Ra2AsPH2 (Pm) by DFT-PBEsol (remark: doubtful) -> static k value 16.1
GaAlBaSiSe6 (P1) by DFT-PBEsol -> static k value 14.1